[r2SCAN] NbRh (No. 10): reflectance at 589 nm = 60.93 %, refractive index at 589 nm = 3.284, extinction coefficient at 589 nm = 3.907, refractive index at 193 nm = 1.091, extinction coefficient at 193 nm = 2.866
[SCAN] cubic antiperovskite Ca₃GeO, +3% biaxial strain parallel to (001): reflectance at 589 nm = 36.41 %, refractive index at 589 nm = 3.338, extinction coefficient at 589 nm = 1.476, refractive index at 193 nm = 1.176, extinction coefficient at 193 nm = 1.515
[PBEsol] CsAuF₄ (cesium tetrafluoroaurate) (No. 123): reflectance at 589 nm = 50.83 %, refractive index at 589 nm = 0.345, extinction coefficient at 589 nm = 1.000, refractive index at 193 nm = 1.308, extinction coefficient at 193 nm = 0.189
[rSCAN] GaIn3As2Sb2 (Pm): reflectance at 589 nm = 39.22 %, refractive index at 589 nm = 4.205, extinction coefficient at 589 nm = 0.760, refractive index at 193 nm = 0.967, extinction coefficient at 193 nm = 2.351
[rSCAN] GePTe₂Zr₂ (No. 115), in the Zr₂GeAsTe₂ lattice: reflectance at 589 nm = 48.44 %, refractive index at 589 nm = 4.029, extinction coefficient at 589 nm = 2.443, refractive index at 193 nm = 1.488, extinction coefficient at 193 nm = 2.549
[r2SCAN] ordered Zn₀.₂₅Hg₀.₇₅S₀.₂₅Te₀.₇₅ (No. 25): reflectance at 589 nm = 36.35 %, refractive index at 589 nm = 3.488, extinction coefficient at 589 nm = 1.333, refractive index at 193 nm = 1.772, extinction coefficient at 193 nm = 2.052
[PBEsol] ordered Ta₁.₂₅Nb₀.₇₅MnIn (No. 107): reflectance at 589 nm = 60.33 %, refractive index at 589 nm = 4.396, extinction coefficient at 589 nm = 3.900, refractive index at 193 nm = 1.192, extinction coefficient at 193 nm = 2.848
[r2SCAN] ordered Mg₀.₂₅Cd₀.₇₅ (No. 59): reflectance at 589 nm = 85.28 %, extinction coefficient at 589 nm = 5.988, refractive index at 193 nm = 0.108, extinction coefficient at 193 nm = 1.563
[HSE06+BSE] alpha-PbO2-type stannic oxide, under uniaxial strain of +2.4% in the [001] direction: reflectance at 589 nm = 12.78 %, refractive index at 589 nm = 2.113; vs measured: unstrained SnO2 (rutile, P42/mnm): refractive index = 2.006
[LAK] Al₂OTi₆ (No. 164): reflectance at 589 nm = 53.94 %, refractive index at 589 nm = 3.005, extinction coefficient at 589 nm = 3.171, refractive index at 193 nm = 1.630, extinction coefficient at 193 nm = 1.694
[r2SCAN] Al₂Au₅ (No. 15): reflectance at 589 nm = 67.85 %, refractive index at 589 nm = 2.203, extinction coefficient at 589 nm = 4.141, extinction coefficient at 193 nm = 1.534
[r2SCAN] SbSe₃Te (No. 11), at 6 gigapascals: reflectance at 589 nm = 53.99 %, refractive index at 589 nm = 4.649, extinction coefficient at 589 nm = 2.917, refractive index at 193 nm = 0.980, extinction coefficient at 193 nm = 1.856
[r2SCAN] Hg3CdS2Se2 (Cmm2): reflectance at 589 nm = 27.28 %, refractive index at 589 nm = 3.033, refractive index at 193 nm = 1.882, extinction coefficient at 193 nm = 1.461
[r2SCAN] BCu₂InSe₄ (No. 40): reflectance at 589 nm = 29.10 %, refractive index at 589 nm = 3.197, extinction coefficient at 589 nm = 0.649, refractive index at 193 nm = 2.270, extinction coefficient at 193 nm = 1.862
[r²SCAN+rVV10] 3R graphite (carbon), under uniaxial strain of +1% in the [112̄0] direction, other dimensions fixed: reflectance at 589 nm = 27.40 %, refractive index at 589 nm = 2.526, extinction coefficient at 589 nm = 1.218, refractive index at 193 nm = 0.849, extinction coefficient at 193 nm = 0.597; vs measured: unstrained C (diamond, Fd-3m): refractive index = 2.42 (at 514.5 nm)
[r2SCAN] ZnO (zinc(II) oxide) (No. 216), +3.38% shear, axes [110] and [001]: reflectance at 589 nm = 12.97 %, refractive index at 589 nm = 2.055, extinction coefficient at 589 nm = 0.334, refractive index at 193 nm = 2.006, extinction coefficient at 193 nm = 0.389; vs measured: unstrained ZnO (wurtzite, P63mc): refractive index = 2.029 (one of two listed values)